Computed values

rev-vdW-DF2 run on MoS3 (P21/m) finished: net spin moment = 0.00 μB/atom
r2SCAN+U run on Cm2MoO6 (P2/c, No. 13) finished: mean atomic volume = 13.4 A^3/atom
r²SCAN run on Hf4N5 (I4/m, No. 87), (1 3 0) slab finished: surface energy per unit area = 1.39 J/m^2
r²SCAN run on La2Cu2Pb (Cmmm), (041) surface finished: electron work function = 2.91 eV